crystal; system; method; remark; stable charge state for EF from EV to EC in In0.5Ga0.5As [e]
V_P near the interface of pseudomorphic In0.5Ga0.5As on InP(001); 2.3 angstroms inside the InP from interface 1; r2SCAN; "one site in one model; shallow levels aren't counted"; 1
near-interface V_O–H defect at Al2O3 on the cation-terminated In0.5Ga0.5As(001) surface; 0.1 Å into In0.5Ga0.5As from interface 1 (cation-terminated top (001) face of In0.5Ga0.5As, in contact with Al2O3); HSE06; "one site in one model; shallow levels aren't counted; the passivant doesn't stay bonded at the defect"; 1